compound  system  theory  remark  result
a-Si₃N₄ surface at coverages of 4.3 nm⁻² for NH₂ and 4.3 nm⁻² for NH  etch step (*N)Si(OH)3 + H2O(g) + H2O(g) → *NH + H2O(g) + Si(OH)4(g) (H2O breaking the last Si-N back bond, with a second H2O as the proton's relay; once the site has reacted with 2 H2O), at the Si atom initially coordinated to three O at 1.62, 1.64 and 1.64 Å and one N at 1.75 Å, breaking the 1.75 Å bond, 1.16 nm² supercell  RPBE//r²SCAN+rVV10  not checked against measurements; one patch of a glass that a learned potential made; one site of one small amorphous model; the surface is metastable, as it has a lower form  co-adsorption energy of the two reactant molecules (negative if bound) -0.45 eV
amorphous SiO₂ with a surface OH concentration of 4.1 × 10¹⁴ cm⁻²  etch step (*O)3SiF + HF(g) + HF(g) → (*O)2SiF2 + *OH + HF(g) (HF breaking the Si-O back bond, with a second HF as the proton's relay), Si site with initial d(Si–F) = 1.59 Å and d(Si–O) = 1.60, 1.62, 1.63 Å, 1.45 nm² supercell  rev-vdW-DF2//r²SCAN+rVV10  not checked against measurements; one patch of a glass that a learned potential made; one site of one small amorphous model; the reference surface relaxed to a lower form; the surface is metastable, as it has a lower form  co-adsorption energy of both molecules before reaction (negative if bound) -1.17 eV; reaction energy from the separated reactants to the separated products -1.02 eV; minimum ΔE_rxn over the sites sampled (separated reactants → separated products) -1.52 eV; energy of the adsorbed product state with respect to the separated reactants -1.45 eV
H-terminated Ge(111) (one H per surface Ge atom)  etch step (*Ge)3Ge(OH) + H2O(g) + NH3(g) → (*Ge)2Ge(OH)2 + *GeH + NH3(g) (H2O breaking the Ge-Ge back bond, with NH3 as the proton's relay), A_cell = 1.25 nm²  HSE06-D3(BJ)//r²SCAN+rVV10  not checked against measurements  co-adsorption energy of the two reactant molecules (negative if bound) -0.89 eV; reaction energy from separated reactants to separated products 0.85 eV; net energy change from separated reactants to separated products at the best site located 0.77 eV; energy change on forming the adsorbed products from the separated reactants 0.62 eV; energy required to desorb the volatile reaction product 0.22 eV